Mn₂PAsS₆ in Cm, No. 8, sheet, 1-layer slab / rev-vdW-DF2 (remark: doubtful) / electron affinity 4.9 eV
InCu₃O₂ (indium copper oxide) in R3̄m, No. 166 / PBEsol+D3(BJ) / calculated band gap 0.0 eV